{"formula": "tetragonal Mg2SnSiN4", "sg": "No. 82", "case": "substitutional indium on the silicon site (In_{Si}), sublattice concentration 1/4", "xc": "PBE+D3", "remark": "doubtful", "net spin magnetisation per cell [Bohr magnetons]": 0.000, "largest on-site spin moment [Bohr magnetons]": 0.000}
{"formula": "rhombohedral Al2O3", "sg": "No. 148", "case": "neutral aluminum vacancy (V_{Al}) (site 3 of 3), 40 atoms/cell", "xc": "DFT (PBE)", "net spin magnetisation per cell [Bohr magnetons]": 2.999, "largest on-site spin moment [Bohr magnetons]": 0.436}
{"formula": "W2Se3Te", "sg": "P3m1", "case": "As substituting for Se (site 3 of 3), 16.7% As", "xc": "DFT (PBE)", "remark": "doubtful", "net spin magnetisation per cell [Bohr magnetons]": 0.073, "largest on-site spin moment [Bohr magnetons]": 0.046}
{"formula": "WMo3S4Te4", "sg": "Pm", "case": "In substituting for Mo (site 3 of 3), 1 in 6", "xc": "vdW-DF-C09", "remark": "doubtful", "net spin magnetisation per cell [Bohr magnetons]": 0.001, "largest on-site spin moment [Bohr magnetons]": 0.001}
{"formula": "tetragonal Bi2O2Se", "sg": "No. 139", "case": "substitutional arsenic on the selenium site (As_{Se}), sublattice concentration 1/5", "xc": "DFT (PBE)", "remark": "doubtful", "net spin magnetisation per cell [Bohr magnetons]": 1}
{"formula": "trigonal Mo2Se3Te", "sg": "No. 156", "case": "substitutional bismuth on the selenium site (Bi_{Se}) (site 3 of 3), (0001)-oriented, in-plane biaxial strain of -1.5%, 1 of 12 sites doped", "xc": "rev-vdW-DF2", "remark": "doubtful", "net spin magnetisation per cell [Bohr magnetons]": 0.014, "largest on-site spin moment [Bohr magnetons]": 0.002}
{"formula": "cubic ScF3", "case": "neutral fluorine vacancy (V_{F}), 32 atoms/cell", "xc": "DFT (PBEsol)", "net spin magnetisation per cell [Bohr magnetons]": 1, "largest on-site spin moment [Bohr magnetons]": 0.212}
{"formula": "hexagonal NaSnP", "sg": "No. 186", "case": "neutral phosphorus-on-tin antisite (P_{Sn}), 24 atoms/cell", "xc": "DFT-LDA", "remark": "doubtful", "net spin magnetisation per cell [Bohr magnetons]": 0.001, "largest on-site spin moment [Bohr magnetons]": 0.000}